Computed values

## intermetallic Ca2Zn2In in P4/mbm, neutral oxygen at an interstitial site (O_i), supercell size: 30 atoms
PBEsol results
DOS within ~0.4 eV of EF: 0.543 states/eV per atom

## BaPd3Ge (barium palladium germanide) in Imma, neutral germanium vacancy (V_Ge), supercell size: 30 atoms
HSE06 results
DOS within ~0.4 eV of EF: 0.301 states/eV per atom

## intermetallic Li8Rh4AlGa3 in P-43m, mercury replacing gallium (Hg_Ga), 1/6 substitution
MS-PBEl results
DOS within ~0.4 eV of EF: 0.321 states/eV per atom

## L10 VIr in P4/mmm
HISS results
DOS within ~0.4 eV of EF: 0.719 states/eV per atom

## Ga7AlN6As2 in P3m1, zinc replacing gallium (Zn_Ga) (site 4 of 7), 1/21 substitution
HSE06 results
DOS within ~0.4 eV of EF: 0.065 states/eV per atom

## Ba2Pt3CuGe4 in C222, Ni substituting for Pt (4-fold site), 1 in 9
r²SCAN+rVV10 results
DOS within ~0.4 eV of EF: 0.482 states/eV per atom

## intermetallic V7Zn in R-3m, neutral vanadium vacancy (Vac_V) (next to 13 V and 1 Zn), supercell size: 32 atoms
r2SCAN results
DOS within ~0.4 eV of EF: 1.191 states/eV per atom

## A15 Mo3Sn in Pm-3n, gold replacing molybdenum (Au_Mo), 1/24 substitution
rev-vdW-DF2 results
DOS within ~0.4 eV of EF: 0.615 states/eV per atom

## rock-salt indium monoselenide in Fm-3m, scandium replacing indium (Sc_In), 3.7% Sc substitution
HSE06 results
remark: doubtful: the k-mesh, or the interpolation on it, may be too coarse
DOS within ~0.4 eV of EF: 0.272 states/eV per atom

## L12 FePd3, antimony replacing iron (Sb_Fe), 25% Sb substitution
PBEsol results
DOS within ~0.4 eV of EF: 0.939 states/eV per atom
spin polarization near the Fermi level: -45.51 %
net spin magnetisation per cell: 12.71 Bohr magnetons
largest local magnetic moment (spin contribution): 3.320 Bohr magnetons

## Mg2Sc3Hf in P4/mmm, In substituting for Mg, 1 in 8
r²SCAN+SOC results
DOS within ~0.4 eV of EF: 0.951 states/eV per atom

## Sc5Sb4Bi in Immm
optB88-vdW results
DOS within ~0.4 eV of EF: 0.211 states/eV per atom

## intermetallic Mn2Al5Cd7 in C2
r2SCAN results
DOS within ~0.4 eV of EF: 0.426 states/eV per atom
spin polarization near the Fermi level: -20.07 %
largest local magnetic moment (spin contribution): 3.449 Bohr magnetons

## intermetallic Zr6FeZn in C2/m
r²SCAN+rVV10 results
DOS within ~0.4 eV of EF: 0.974 states/eV per atom
spin polarization near the Fermi level: -6.61 %
largest local magnetic moment (spin contribution): 2.054 Bohr magnetons

## YWO4 (yttrium tungsten oxide) in Cmmm, neutral tungsten antisite on the yttrium site (W_Y), supercell size: 24 atoms
r2SCAN results
DOS within ~0.4 eV of EF: 0.402 states/eV per atom

## A15 trivanadium silicide
HSEsol results
DOS within ~0.4 eV of EF: 0.942 states/eV per atom

## cubic perovskite strontium ferrate(IV), hafnium replacing iron (Hf_Fe), 1/7 substitution
PBEsol results
DOS within ~0.4 eV of EF: 0.245 states/eV per atom
spin polarization near the Fermi level: -32.58 %
net spin magnetisation per cell: 19.86 Bohr magnetons
largest local magnetic moment (spin contribution): 2.607 Bohr magnetons

## ScNi6P4 (scandium nickel phosphide) in P-6m2
r2SCAN results
DOS within ~0.4 eV of EF: 0.496 states/eV per atom

## intermetallic TiMnRuAl in F-43m, zinc replacing manganese (Zn_Mn), 1/8 substitution
PBEsol results
DOS within ~0.4 eV of EF: 0.770 states/eV per atom
spin polarization near the Fermi level: -65.34 %
net spin magnetisation per cell: 11.9 Bohr magnetons
largest local magnetic moment (spin contribution): 2.504 Bohr magnetons

## Y2IrPd3Ga4 in P-4m2, Pt substituting for Ir, 1 in 4
r²SCAN+SOC results
DOS within ~0.4 eV of EF: 0.511 states/eV per atom

## intermetallic LaRuIn5 in P4/mmm, neutral ruthenium interstitial (Ru_i), supercell size: 28 atoms
HISS results
DOS within ~0.4 eV of EF: 0.332 states/eV per atom

## TaNb2WS8 (tantalum niobium tungsten sulfide) in Pmm2, oxygen replacing sulfur (O_S) (next to 1 Nb and 2 Ta), 1/16 substitution
r²SCAN+D3(BJ) results
DOS within ~0.4 eV of EF: 0.457 states/eV per atom

## scandium monotelluride in P6_3/mmc, gold replacing scandium (Au_Sc), 1/16 substitution
PBEsol results
DOS within ~0.4 eV of EF: 0.603 states/eV per atom

## NaCl-type indium monotelluride, zinc replacing indium (Zn_In), 1/16 substitution
r2SCAN results
DOS within ~0.4 eV of EF: 0.403 states/eV per atom

## In2BNP2 in P3m1, neutral indium antisite on the phosphorus site (In_P) (4-fold site), supercell size: 24 atoms
r2SCAN results
DOS within ~0.4 eV of EF: 0.152 states/eV per atom

## InBi2Te4 (indium bismuth telluride) in R-3m, neutral tellurium antisite on the indium site (Te_In), supercell size: 28 atoms
rVV10 results
DOS within ~0.4 eV of EF: 0.393 states/eV per atom

## La6GeP2Te3 in P-1, neutral tellurium vacancy (V_Te) (site 1 of 2), supercell size: 36 atoms
r²SCAN+SOC results
DOS within ~0.4 eV of EF: 0.456 states/eV per atom

## Ti3CuZn2 in P4/mmm, neutral H interstitial, 24-atom cell
r2SCAN results
DOS within ~0.4 eV of EF: 0.988 states/eV per atom

## intermetallic SrRuSn3 in I4mm, lead replacing tin (Pb_Sn) (6-fold site), 1/15 substitution
MS-PBEl results
remark: doubtful: the cells may differ in a second way, such as a distortion that only some of them made, so their differences needn't come from the stated change
DOS within ~0.4 eV of EF: 0.597 states/eV per atom

## Ca3AuAl3Ge2 (calcium gold aluminum germanide) in P31m
LDA results
DOS within ~0.4 eV of EF: 0.212 states/eV per atom

## nickel monoboride in Cmcm, carbon replacing boron (C_B), 25% C substitution
PBEsol results
DOS within ~0.4 eV of EF: 0.428 states/eV per atom

## La2Co2Si (lanthanum cobalt silicide) in R-3m, neutral silicon vacancy (V_Si), supercell size: 35 atoms
LDA results
DOS within ~0.4 eV of EF: 1.100 states/eV per atom